Calculated properties

Formula & Symmetry & Method & Remark & Energy of mixing from SrSe2 and SrTe2 in the C2/c structure [meV/atom] \\
\hline
SrTeSe & Cc & r2SCAN+D3(BJ) & doubtful: it includes the strain energy of another functional's geometry & 20.27 \\